Calculated properties

PBEsol gives substitutional Se on the P site (Se<sub>P</sub>) (site 2 of 3) in Al<sub>3</sub>P<sub>2</sub>As (#21) (dopant: Se, 25%) an a-axis length of 5.569 Å, a b-axis length of 16.66 Å, a c lattice constant of 5.584 Å, an average nearest-neighbor distance at the 4-coordinate dopant site of 2.532 Å and a change in cell volume per atom of 1.332 %. r2SCAN+D3(BJ) gives MoReS<sub>4</sub> (#12) an a-axis length of 25.12 Å, a b-axis length of 3.147 Å, a c lattice constant of 5.509 Å, a crystallographic density D<sub>x</sub> of 6.412 g/cc, a mean nearest-neighbor separation of 2.381 Å and a lattice parameter β (conventional cell) of 102.5 °. PBE gives beta-tritin tetranitride an a-axis length of 8.937 Å, a c lattice constant of 3.470 Å, a crystallographic density D<sub>x</sub> of 5.703 g/cc, a mean nearest-neighbor separation of 2.051 Å and a shortest interatomic contact of 2.047 Å. Experiment gives Sn3N4 (γ, spinel, Fd-3m) a density of 7.42 g/cm³. PBE predicts that substitutional Bi on the Si site (Bi<sub>Si</sub>) in ZnSiN<sub>2</sub> (zinc silicon nitride) (#156) (+1.2% biaxial strain in the (0001) plane (indexed on the ordered cell), 1 in 9) has an a-axis length of 3.109 Å, a c lattice constant of 5.296 Å, an average distance from the impurity site to its closest neighbour of 2.159 Å and a change in cell volume per atom of 0.989 %. PBE predicts that wurtzite AlP (P63mc) has an a-axis length of 3.886 Å, a c lattice constant of 6.380 Å, a crystallographic density D<sub>x</sub> of 2.307 g/cc, a mean nearest-neighbor separation of 2.381 Å and a shortest interatomic contact of 2.381 Å. When AlP (cubic, F-43m) is measured, the density is 2.4 g/cm³ (300 K). PBE gives PtSeTe (#156) an a-axis length of 3.950 Å, a c lattice constant of 5.182 Å, a crystallographic density D<sub>x</sub> of 9.527 g/cc, a mean nearest-neighbor separation of 2.627 Å and a shortest interatomic contact of 2.607 Å. PBE predicts that substitutional Ge on the Ga site (Ge<sub>Ga</sub>) in BaCu<sub>2</sub>Ga (#166) (dopant: Ge, 12.5%) has an a-axis length of 4.333 Å, a c lattice constant of 17.00 Å, an average nearest-neighbor distance at the 6-coordinate dopant site of 2.527 Å and a change in cell volume per atom of -0.377 %. PBEsol predicts that defect stannite zinc gallium sulfide has an a-axis length of 5.158 Å, a c lattice constant of 10.66 Å, a crystallographic density D<sub>x</sub> of 3.899 g/cc, a mean nearest-neighbor separation of 2.296 Å and a shortest interatomic contact of 2.292 Å. Measurements on ZnGa2S4 (I-42m) find a = 5.297 Å (tetragonal, powder, XRD). Measurements on ZnGa2S4 (defect chalcopyrite, I-4) find a density of 3.8 g/cm³ (structure assignment uncertain). PBEsol gives LiAg<sub>2</sub>Zn (#225) an a-axis length of 6.207 Å, a crystallographic density D<sub>x</sub> of 8.001 g/cc, a mean nearest-neighbor separation of 2.688 Å and a mean nearest-neighbour (NN) distance of zinc for a coordination number of 8 of 2.688 Å. PBEsol predicts that substitutional F on the O site (F<sub>O</sub>) in RbAuO (#139) (dopant: F, 8.33%) has an a-axis length of 9.937 Å, a c lattice constant of 5.778 Å, an average nearest-neighbor distance at the 2-coordinate dopant site of 2.595 Å and a change in cell volume per atom of 0.918 %. PBE gives In<sub>5</sub>P<sub>4</sub>As (#44) an a-axis length of 4.238 Å, a b-axis length of 21.18 Å, a c lattice constant of 5.986 Å, a crystallographic density D<sub>x</sub> of 4.775 g/cc, a mean nearest-neighbor separation of 2.583 Å and a shortest interatomic contact of 2.574 Å. PBE gives a (001)-oriented slab of Cu (copper) (approximately 11 Å thick) an a-axis length of 2.576 Å, a mean nearest-neighbor separation of 2.538 Å and an out-of-plane distance between the outermost atoms of 8.917 Å. PBEsol gives TiMoN<sub>2</sub> (#174) an a-axis length of 5.060 Å and a c lattice constant of 5.530 Å. PBEsol gives substitutional Pt on the Ru site (Pt<sub>Ru</sub>) (next to 6 Co and 6 Ru) in Ru<sub>2</sub>Ir<sub>5</sub>Co<sub>5</sub> (#156) (dopant: Pt, 16.7%) an a-axis length of 2.659 Å, a c lattice constant of 24.84 Å, an average nearest-neighbor distance at the 12-coordinate dopant site of 2.615 Å and a change in cell volume per atom of 0.650 %. r2SCAN predicts that substitutional N on the O site (N<sub>O</sub>) (next to 2 Nb and 1 Ti) in TiNbO<sub>4</sub> (#44) (dopant: N, 12.5%) has an a-axis length of 3.907 Å, a b-axis length of 6.170 Å, a c lattice constant of 8.944 Å, an average nearest-neighbor distance at the 3-coordinate dopant site of 1.960 Å and a change in cell volume per atom of -1.016 %. r2SCAN predicts that substitutional Cl on the O site (Cl<sub>O</sub>) in ScYO<sub>3</sub> (#161) (dopant: Cl, 8.33%) has an a-axis length of 5.643 Å, a c lattice constant of 15.05 Å, an average nearest-neighbor distance at the 4-coordinate dopant site of 2.692 Å and a change in cell volume per atom of 7.029 %.